Simulation summary

formula  system  functional  remark  peak cross-section of the O K-edge absorption (1st of 2 peaks) [Mb]  peak cross-section of the O K-edge absorption (2nd of 2 peaks) [Mb]
a-InGaZnO4 (cooling rate 270 K/ps)  O atom (neighbours Ga at 1.93 Å (which has 5 O), Zn at 2.03 Å (5 O), In at 2.12 Å (6 O), In at 2.28 Å (6 O)), quenched sample #5, defects: none, rearranged to lower energy, broadening: 1 eV, energy calibration: measured ZnO peak  r2SCAN with a full core hole  not checked against measurements; a learned potential made the glass  1.39  0.75